First-principles data

CaCo4As2 (P42/mnm), (100) surface, 14.4 Å film | DFT-HSE06 | electron work function: 4.56 eV
Fe₃Pt, slab cut parallel to the (100) plane, t ≈ 7 Å, outermost Fe atoms replaced with Mo | DFT-PBEsol | electron work function: 5.05 eV
(110) monoclinic Ni₇Cu₃ surface (No. 12), 10.1 Å thick film | DFT-PBEsol | electron work function: 4.87 eV
(010) orthorhombic RhAsS surface (No. 31), 9.4 Å thick film | DFT-HSE06 (remark: doubtful) | electron work function: 4.68 eV